BiMn3(BO3)4 in C2, monoclinic
functional: r2SCAN+U
effective density of valence states at 300 K: 2.4e+20 per cm³
distance to the next valence band of its spin: 0.23 eV
distance to the valence top of the other spin: 0.08 eV

Hf3RhCu2Al3 in P-62m, hexagonal
functional: r2SCAN
wavelength (dip in reflectance): 480 nm
reflectance (dip in reflectance): 42 %

kukharenkoite Ba2Ce(CO3)3F
functional: r2SCAN+U
mean Bader charge (Ba): 1.70 e
mean Bader charge (Ce): 2.30 e
mean Bader charge (C): 2.35 e
mean Bader charge (O): -1.32 e
mean Bader charge (F): -0.83 e

MgCo2B2 in Fddd, orthorhombic
functional: r2SCAN
quadrupole coupling size (Co): 42.3 MHz
highest NQR line (Co): 8.98 MHz
field gradient Vzz (B): 1.56 ×10²¹ V/m²
field gradient's asymmetry (B): 0.81
quadrupole coupling size (B): 1.53 MHz
highest NQR line (B): 0.843 MHz

tetragonal Na3SbS4
functional: r2SCAN shifted to the HSE06 gap
refractive index at 589 nm (across c): 2.25
refractive index at 589 nm (along c): 2.22

K3Na3CuBr8 in C2/m, monoclinic
functional: r2SCAN+rVV10
electron mass (along b): 3.7 m_e
electron mass (at 19° from the normal to the ab plane): 8.0 m_e

Ni3Pd3Ge2Si in P-62m, hexagonal
functional: r2SCAN
plasma frequency: 3.84 eV
rms Fermi velocity: 5.34 ×10⁵ m/s
resistivity times mean free path: 18.3 ×10⁻¹⁶ Ω m²
lowest plasma frequency: 3.74 eV
highest plasma frequency: 4.03 eV
resistivity times mean free path along best axis: 16.0 ×10⁻¹⁶ Ω m²

Y3Al5 in Cmcm, orthorhombic
functional: r2SCAN
elastic constant (C44): 23.1 GPa
elastic constant (C55): 40.9 GPa
elastic constant (C66): 19.2 GPa

Y2In3Si2 in C2/m
functional: r2SCAN
mean Bader charge (Y): 1.55 e
mean Bader charge (In): -0.28 e
mean Bader charge (Si): -1.13 e

MgAg2In in P6_3/mmc, hexagonal
functional: r2SCAN
unscreened plasma energy of free electrons: 6.95 eV
least unscreened plasma energy over polarisations: 5.38 eV
lowest plasmon: 9.63 eV
plasmonic quality −ε1/ε2 at 633 nm: 0.40
sunlight absorbed by an opaque piece: 28 %
daylight through a 10 nm film: 20 %

Rb3CuTe2 in R-3c
functional: r2SCAN+rVV10
theoretical band gap: 2.2 eV

La2Ir2Sn in Immm, orthorhombic
functional: r2SCAN
absorption of a small sphere in water (400 to 700 nm): 13 μm²/μm³
absorption of a small sphere in water (700 to 1350 nm): 5.4 μm²/μm³

HfRhPdGa in I-4m2, tetragonal
functional: r2SCAN
states at the Fermi level: 0.13 per eV per atom

Na4Al3Si3O12I in P-43n
functional: r2SCAN shifted to the HSE06 gap
refractive index at long wavelengths: 1.54
electronic permittivity: 2.38
refractive index at 589 nm: 1.56
Abbe number: 48
onset of direct absorption at 1 per μm: 5.49 eV
theoretical onset above band gap: 0.02 eV

BaPb2HgF8 in Pmmm, orthorhombic
functional: r2SCAN + SOC
valence spin splitting: 0.00 meV
valence spin splitting coefficient α: 0.00 eV Å
conduction spin splitting: 0.00 meV
conduction spin splitting coefficient α: 0.00 eV Å

Y5Ru2Bi in I4/mcm, tetragonal
functional: r2SCAN
theoretical band gap: 0.0 eV